Crystal & System & Method & Remark & Result \\
\hline
amorphous indium-zinc oxide (1:5 In:Zn) & O atom (bonded to 1 In and 3 Zn at 1.96 to 2.25 Å), non-defective cell, melt-quench realization 4 & r2SCAN with semicore states & such values missed their lab check; a learned potential made the glass & quadrupole coupling C_Q of ¹⁷O -1.81 MHz \\
amorphous In-Zn oxide (In:Zn = 1:1) & O atom (bonded to 1 In and 3 Zn; 3.43 Å from the defect) (the higher in coupling of 2 such) at an O vacancy holding one H (charge -1; as H on metal; the missing O was bonded to 1 In and 2 Zn; nearest metals Zn at 1.7 Å, In at 1.9 Å, Zn at 2.0 Å, Zn at 3.1 Å and Zn at 3.4 Å) & HSE06 on r2SCAN geometries & such values missed their lab check; a learned potential made the glass; it may ionize in a larger cell; metals trap two of the electrons, and in HSE06 such forms are almost never as stable as charge +1 & quadrupole coupling C_Q of ¹⁷O 2.02 MHz \\
amorphous In-Ga-Zn oxide (In:Ga:Zn = 10:1:1) & O atom (bonded to 4 In; 2.90 Å from the defect) at an O vacancy (charge 0; the missing O was bonded to 2 In and 1 Ga; nearest metals Ga at 1.5 Å, In at 1.6 Å, In at 2.3 Å, In at 3.2 Å and In at 3.5 Å) & LAK on r2SCAN geometries & such values missed their lab check; a learned potential made the glass; the sign means little, as η is near 1 & quadrupole coupling C_Q of ¹⁷O -2.41 MHz \\
amorphous indium-gallium oxide (2:1 In:Ga) & O atom (bonded to 1 In and 2 Ga; 3.85 Å from the defect) at an O vacancy holding two H (charge 0; as two H on metals; the missing O was bonded to 4 In; nearest metals In at 2.2 Å, In at 2.2 Å, In at 2.3 Å, In at 2.4 Å and Ga at 3.7 Å) & LAK on r2SCAN geometries & such values missed their lab check; a learned potential made the glass & quadrupole coupling C_Q of ¹⁷O 4.22 MHz \\
amorphous In-Zn oxide (In:Zn = 5:1) & O atom (bonded to 4 In; 3.14 Å from the defect) at an O vacancy with one H 2.3 Å away (charge -1; as H on metal; the missing O was bonded to 1 In and 2 Zn; the metals nearest to the vacant site are Zn at 1.5 Å, Zn at 1.6 Å, In at 1.8 Å, In at 3.0 Å and In at 3.7 Å) & LAK on r2SCAN geometries & such values missed their lab check; a learned potential made the glass; it may ionize in a larger cell; metals trap two of the electrons, and in HSE06 such forms are almost never as stable as charge +1 & quadrupole coupling C_Q of ¹⁷O 1.91 MHz \\
amorphous indium-gallium oxide (1:2 In:Ga) & O atom (bonded to 3 Ga; 3.61 Å from the defect) at interstitial H (charge -1; as a hydroxyl; nearest metals Ga at 2.3 Å, Ga at 2.5 Å, Ga at 2.5 Å, Ga at 2.6 Å and In at 3.0 Å) & LAK on r2SCAN geometries & such values missed their lab check; a learned potential made the glass; metals trap two of the electrons, and in HSE06 such forms are almost never as stable as charge +1; includes a lasting rearrangement of the glass & quadrupole coupling C_Q of ¹⁷O 4.41 MHz \\
InGaZnO₄ in a low-density amorphous state at 5.53 g/cm³ & O atom (bonded to 1 Ga and 2 Zn; 2.99 Å from the defect) at two interstitial H from a split H2 (charge 0; as one H on metal and a hydroxyl; the metals nearest to either H are Zn at 1.7 Å, Zn at 1.7 Å, Zn at 2.3 Å, Ga at 2.4 Å and Ga at 2.6 Å) & r²SCAN & such values missed their lab check; a learned potential made the glass & quadrupole coupling C_Q of ¹⁷O 4.78 MHz; field-gradient asymmetry η 0.50 \\
amorphous In-Ga-Zn-O (In:Ga:Zn = 4:1:1) & O atom (bonded to 1 In and 2 Ga; 2.92 Å from the defect) at interstitial H (charge -1; as a hydroxyl; nearest metals In at 2.4 Å, Ga at 2.5 Å, In at 2.5 Å, In at 2.6 Å and Zn at 2.7 Å) & LAK on r2SCAN geometries & such values missed their lab check; a learned potential made the glass; it may ionize in a larger cell; metals trap two of the electrons, and in HSE06 such forms are almost never as stable as charge +1; includes a lasting rearrangement of the glass & quadrupole coupling C_Q of ¹⁷O 4.31 MHz \\
amorphous gallium-zinc oxide (5:1 Ga:Zn) & O atom (bonded to 3 Ga and 1 Zn; to 2 Ga and 1 Zn without the defect; 2.51 Å from the defect) at an O vacancy (charge +2; the missing O was bonded to 3 Ga; nearest metals Ga at 1.9 Å, Ga at 2.8 Å, Ga at 2.9 Å, Ga at 3.1 Å and Ga at 3.6 Å) & LAK on r2SCAN geometries & such values missed their lab check; a learned potential made the glass; includes a lasting rearrangement of the glass & quadrupole coupling C_Q of ¹⁷O 2.89 MHz \\
amorphous indium-zinc oxide (1:3 In:Zn) & O atom (bonded to 1 In and 3 Zn; 3.43 Å from the defect) at an O vacancy holding one H (charge +1; as H on metal; the missing O was bonded to 1 In and 3 Zn; nearest metals Zn at 1.8 Å, Zn at 2.0 Å, In at 2.4 Å, Zn at 2.5 Å and Zn at 3.0 Å) & r²SCAN & such values missed their lab check; a learned potential made the glass & quadrupole coupling C_Q of ¹⁷O 3.33 MHz; field-gradient asymmetry η 0.87 \\
amorphous In-Ga-Zn-O (In:Ga:Zn = 1:3:6) & O atom (bonded to 1 In, 1 Ga and 2 Zn; to 1 In, 2 Ga and 1 Zn without the defect; 3.92 Å from the defect) at interstitial H (charge +1; as a hydroxyl; nearest metals Zn at 2.4 Å, Zn at 2.4 Å, Zn at 2.5 Å, In at 2.8 Å and Ga at 2.8 Å) & HSE06 on r2SCAN geometries & such values missed their lab check; a learned potential made the glass; includes a lasting rearrangement of the glass & quadrupole coupling C_Q of ¹⁷O -1.99 MHz \\
amorphous gallium-zinc oxide (1:1 Ga:Zn) & O atom (neighbours Ga at 1.88 Å (which has 4 O), Ga at 1.91 Å (4 O), Zn at 1.91 Å (3 O); 2.35 Å from the defect) at an O vacancy (charge +2; the missing O was bonded to 1 Ga and 3 Zn; nearest metals Ga at 2.1 Å, Zn at 2.2 Å, Zn at 2.3 Å, Zn at 2.4 Å and Zn at 3.7 Å) & HSE06 on r2SCAN geometries & such values missed their lab check; a learned potential made the glass & quadrupole coupling C_Q of ¹⁷O 6.48 MHz; field-gradient asymmetry η 0.69 \\
amorphous In-Ga-Zn oxide (In:Ga:Zn = 3:1:1) & O atom (bonded to 1 In and 2 Ga; 2.93 Å from the defect) at interstitial H (charge -1; as a hydroxyl; nearest metals In at 2.7 Å, In at 2.7 Å, In at 2.7 Å, In at 2.8 Å and Ga at 3.1 Å) & LAK on r2SCAN geometries & such values missed their lab check; a learned potential made the glass; metals trap two of the electrons, and in HSE06 such forms are almost never as stable as charge +1; includes a lasting rearrangement of the glass & quadrupole coupling C_Q of ¹⁷O 4.73 MHz \\
amorphous In-Ga-Zn oxide (In:Ga:Zn = 5:1:6) & O atom (bonded to 2 In and 2 Zn; 3.40 Å from the defect) at an O vacancy (charge +2; the missing O was bonded to 1 In and 3 Zn; nearest metals Zn at 2.2 Å, In at 2.3 Å, Zn at 2.3 Å, Zn at 2.9 Å and Zn at 3.7 Å) & HSE06 on r2SCAN geometries & such values missed their lab check; a learned potential made the glass; includes a lasting rearrangement of the glass & quadrupole coupling C_Q of ¹⁷O 2.44 MHz \\
amorphous gallium-zinc oxide (2:1 Ga:Zn) & O atom (neighbours Ga at 1.83 Å (which has 4 O), Ga at 1.88 Å (4 O), Ga at 1.94 Å (3 O); 3.88 Å from the defect) at an O vacancy holding one H (charge -1; as H on metal; the missing O was bonded to 2 Ga and 2 Zn; nearest metals Ga at 1.6 Å, Ga at 2.1 Å, Zn at 2.4 Å, Zn at 3.3 Å and Zn at 3.4 Å) & HSE06 on r2SCAN geometries & such values missed their lab check; a learned potential made the glass; metals trap two of the electrons; includes a lasting rearrangement of the glass & quadrupole coupling C_Q of ¹⁷O 5.85 MHz; field-gradient asymmetry η 0.16 \\
amorphous indium-gallium oxide (1:5 In:Ga) & O atom (bonded to 1 In and 2 Ga; 3.01 Å from the defect) at interstitial H (charge -1; as H on metal; nearest metals Ga at 1.6 Å, Ga at 1.9 Å, Ga at 2.6 Å, Ga at 2.9 Å and Ga at 3.0 Å) & HSE06 on r2SCAN geometries & such values missed their lab check; a learned potential made the glass; usually not the lowest form at this charge & quadrupole coupling C_Q of ¹⁷O 6.22 MHz \\
amorphous Ga-Zn oxide (Ga:Zn = 1:5) & O atom (bonded to 1 Ga and 2 Zn; 3.63 Å from the defect) at interstitial H (charge -1; as a hydroxyl; nearest metals Zn at 2.3 Å, Zn at 2.3 Å, Ga at 2.4 Å, Zn at 2.4 Å and Zn at 2.6 Å) & HSE06 on r2SCAN geometries & such values missed their lab check; a learned potential made the glass; it may ionize in a larger cell; metals trap two of the electrons, and in HSE06 such forms are almost never as stable as charge +1 & quadrupole coupling C_Q of ¹⁷O 4.45 MHz \\
amorphous In-Ga-Zn-O (In:Ga:Zn = 2:1:3) & O atom (bonded to 2 In, 1 Ga and 1 Zn; 2.53 Å from the defect) at interstitial H (charge +1; as a hydroxyl; nearest metals In at 2.5 Å, In at 2.6 Å, Ga at 2.6 Å, Zn at 2.7 Å and In at 2.7 Å) & HSE06 on r2SCAN geometries & such values missed their lab check; a learned potential made the glass & quadrupole coupling C_Q of ¹⁷O 2.49 MHz \\
amorphous indium-gallium oxide (3:1 In:Ga) & O atom (bonded to 3 In; 3.21 Å from the defect) at an O vacancy (charge 0; the missing O was bonded to 3 In and 1 Ga; nearest metals In at 1.7 Å, In at 2.0 Å, Ga at 2.4 Å, In at 2.7 Å and In at 3.6 Å) & HSE06 on r2SCAN geometries & such values missed their lab check; a learned potential made the glass & quadrupole coupling C_Q of ¹⁷O 5.32 MHz \\
amorphous In-Ga-Zn-O (In:Ga:Zn = 2:3:1) & O atom (bonded to 1 In and 2 Ga; 3.37 Å from the defect) at an O vacancy holding one H (charge +1; as H on metal; the missing O was bonded to 1 In and 2 Ga; nearest metals Ga at 1.8 Å, In at 2.2 Å, Ga at 2.5 Å, Ga at 3.4 Å and Ga at 3.8 Å) & r²SCAN & such values missed their lab check; a learned potential made the glass & quadrupole coupling C_Q of ¹⁷O 6.06 MHz; field-gradient asymmetry η 0.36 \\
amorphous Ga2O3 & O atom (bonded to 3 Ga; 3.46 Å from the defect) (the higher in coupling of 2 such) at interstitial H (charge +1; as a hydroxyl; nearest metals Ga at 2.3 Å, Ga at 2.3 Å, Ga at 2.5 Å, Ga at 2.5 Å and Ga at 3.1 Å) & LAK on r2SCAN geometries & such values missed their lab check; a learned potential made the glass & quadrupole coupling C_Q of ¹⁷O 6.33 MHz \\
amorphous indium-zinc oxide (2:1 In:Zn) & O atom (bonded to 3 In; 3.64 Å from the defect) at an O vacancy holding one H (charge +1; as H on metal; the missing O was bonded to 3 In; nearest metals In at 2.0 Å, In at 2.3 Å, In at 3.4 Å, In at 3.6 Å and In at 3.8 Å) & LAK on r2SCAN geometries & such values missed their lab check; a learned potential made the glass & quadrupole coupling C_Q of ¹⁷O 4.70 MHz \\
amorphous In-Ga oxide (In:Ga = 1:1) & O atom (bonded to 1 In and 2 Ga at 1.83 to 2.11 Å), defect-free, quenched sample 6 & LAK on r2SCAN geometries & such values missed their lab check; a learned potential made the glass & quadrupole coupling C_Q of ¹⁷O 5.06 MHz \\
amorphous In-Ga-Zn-O (In:Ga:Zn = 3:2:1) & O atom (bonded to 2 In, 1 Ga and 1 Zn; 3.35 Å from the defect) at an O vacancy holding one H (charge -1; as H on metal; the missing O was bonded to 2 In, 1 Ga and 1 Zn; nearest metals Ga at 1.9 Å, Zn at 2.1 Å, In at 2.2 Å, In at 2.4 Å and In at 3.6 Å) & r²SCAN & such values missed their lab check; a learned potential made the glass; it may ionize in a larger cell; metals trap two of the electrons, and in HSE06 such forms are almost never as stable as charge +1 & quadrupole coupling C_Q of ¹⁷O 1.57 MHz; field-gradient asymmetry η 0.70 \\
amorphous indium-zinc oxide (1:2 In:Zn) & O atom (bonded to 1 In and 2 Zn; to 2 In and 2 Zn without the defect; 2.56 Å from the defect) at an O vacancy with two H 4.1 and 4.2 Å away (charge 0; as two H on metals; the missing O was bonded to 4 In; the metals nearest to the vacant site are In at 2.3 Å, In at 2.6 Å, In at 2.6 Å, In at 2.8 Å and Zn at 3.0 Å) & LAK on r2SCAN geometries & such values missed their lab check; a learned potential made the glass & quadrupole coupling C_Q of ¹⁷O 4.13 MHz \\
amorphous In-Ga-Zn-O (In:Ga:Zn = 2:1:2) & O atom (bonded to 1 In, 1 Ga and 1 Zn at 1.82 to 2.17 Å), non-defective cell, melt-quench realization 5 & r2SCAN with semicore states & such values missed their lab check; a learned potential made the glass & quadrupole coupling C_Q of ¹⁷O 5.28 MHz \\
amorphous In-Ga-Zn-O (In:Ga:Zn = 1:4:1) & O atom (bonded to 1 In, 2 Ga and 1 Zn; 2.60 Å from the defect) at an O vacancy (charge 0; the missing O was bonded to 3 Ga and 1 Zn; nearest metals Ga at 1.4 Å, Ga at 1.8 Å, Ga at 2.4 Å, Zn at 2.5 Å and Ga at 3.7 Å) & r²SCAN & such values missed their lab check; a learned potential made the glass & quadrupole coupling C_Q of ¹⁷O 2.50 MHz; field-gradient asymmetry η 0.79 \\
amorphous In-Ga-Zn-O (In:Ga:Zn = 1:3:2) & O atom (bonded to 2 Ga and 2 Zn; 3.36 Å from the defect) at an O vacancy (charge +2; the missing O was bonded to 3 Ga and 1 Zn; nearest metals Ga at 2.1 Å, Ga at 2.3 Å, Ga at 2.3 Å, Zn at 2.4 Å and Ga at 3.0 Å) & HSE06 on r2SCAN geometries & such values missed their lab check; a learned potential made the glass & quadrupole coupling C_Q of ¹⁷O 0.78 MHz \\
amorphous In-Ga-Zn oxide (In:Ga:Zn = 2:1:1) & O atom (bonded to 2 In and 1 Ga; 3.47 Å from the defect) at an O vacancy with one H 2.1 Å away (charge -1; as H on metal; the missing O was bonded to 2 In and 1 Ga; the metals nearest to the vacant site are Ga at 1.5 Å, In at 1.7 Å, In at 2.3 Å, Ga at 3.8 Å and In at 3.9 Å) & LAK on r2SCAN geometries & such values missed their lab check; a learned potential made the glass; metals trap two of the electrons, and in HSE06 such forms are almost never as stable as charge +1 & quadrupole coupling C_Q of ¹⁷O 4.96 MHz \\
amorphous In-Ga-Zn oxide (In:Ga:Zn = 1:2:1) & O atom (bonded to 2 In and 1 Ga; 3.02 Å from the defect) at an O vacancy holding one H (charge -1; as H on metal; the missing O was bonded to 2 In, 1 Ga and 1 Zn; nearest metals Zn at 1.9 Å, In at 2.3 Å, In at 2.3 Å, Ga at 2.5 Å and In at 3.4 Å) & LAK on r2SCAN geometries & such values missed their lab check; a learned potential made the glass; it may ionize in a larger cell; metals trap two of the electrons, and in HSE06 such forms are almost never as stable as charge +1 & quadrupole coupling C_Q of ¹⁷O 3.12 MHz \\